Computed values

Calculations on the initial uptake of Mo(CO)6 after the inhibitor CF3COOH (100 Pa; a layer with a one-molecule gap in each cell wherever it stays) on bare W(110) vs. amorphous Si3N4 (4.3 nm⁻² NH2, 4.3 nm⁻² NH) (precursor pressure of 10 Pa) with transition-state theory on optB88-vdW//r2SCAN+rVV10 (no better than guessing on published processes) (remark: r2SCAN+rVV10 missed its lab check on sticking probabilities; first steps on ideal surfaces, not a film's selectivity; one patch of a glass that a learned potential made; the slab has a lower form; this approach missed its lab check on selectivity; uptake on Si3N4 may be too high; uptake on W(110) is rough) yield a log10 of the uptake rate ratio of W(110) to Si3N4 at 150 °C of 11.3, a log10 of the uptake rate ratio of W(110) to Si3N4 at 250 °C of 9.6 and a log10 of the uptake rate ratio of W(110) to Si3N4 at 350 °C of 8.4.